Computed values

[DFT (PBEsol)] orthorhombic GaO (Immm, no. 71), pressure: 8 GPa: lowest optical phonon at the zone centre (negative if imaginary) = 166.4 cm⁻¹, mean lattice thermal conductivity at 300 K = 21.58 W/(m K), mean lattice thermal conductivity at 300 K with a single isotope of each element = 21.79 W/(m K)
[SevenNet-0+D3(BJ) (machine-learned potential)] monoclinic Sc4O4I3Br (Cm, no. 8): lowest optical phonon at the zone centre (negative if imaginary) = 26.91 cm⁻¹
[SevenNet-l3i5 (machine-learned potential)] orthorhombic NiV (Cmmm, no. 65): lowest optical phonon at the zone centre (negative if imaginary) = 14.26 cm⁻¹
[r2SCAN meta-GGA] tetragonal W2VZr (P4/mmm, no. 123): lowest optical phonon at the zone centre (negative if imaginary) = 87.99 cm⁻¹, resistivity from phonons at 300 K (in the basal plane) = 24.14 μΩ cm, resistivity from phonons at 300 K (along c) = 39.17 μΩ cm, electron-phonon coupling constant λ = 1.171, electrons' mean free path at 300 K = 2.582 nm